Calculated properties

InSn (Pm-3m) by WC (remark: doubtful: it includes the strain energy of another functional's geometry) -> relative total energy (Cmme phase taken as zero) 21.78 meV atom⁻¹
B2 WMo by PW91 (remark: doubtful: it includes the strain energy of another functional's geometry) -> relative total energy (Cmme phase taken as zero) -11.72 meV atom⁻¹
NbW (Pm-3m) by r2SCAN (remark: doubtful: it includes the strain energy of another functional's geometry) -> relative total energy (Cmme phase taken as zero) 7.41 meV atom⁻¹